Computed values

Cs2MgGeTe4 in I-42m
functional: r2SCAN+rVV10
distance to the next valence band: 0.00 eV

Fe₄HfIn in #216
functional: r2SCAN
site moments (Hf): -0.56 μB
site moments (Fe): 2.56 μB
site moments (In): -0.09 μB

FeMnNb in #74
functional: r2SCAN
nearest neighbours (Fe–Fe): 2.43 Å
nearest neighbours (Mn–Mn): 2.45 Å
nearest neighbours (Nb–Mn): 2.86 Å

Ca₂O₆RuY in #14
functional: r2SCAN
hole mass (at 14° from the normal to the ab plane): 2.8 m_e
hole mass (along b): 4.7 m_e
hole mass (at 14° from a): 6.5 m_e